Simulation summary

fragmentation of adsorbed Al(CH2CHCH2)(C2H5)2 into Al(C2H5)2 and CH2CHCH2 adspecies on Al-terminated NiAl(100) / rev-vdW-DF2 (remark: this method missed its lab check) / activation barrier from the adsorbed reactant: 0.07 eV / energy of the transition state relative to the gas-phase reactant: -2.71 eV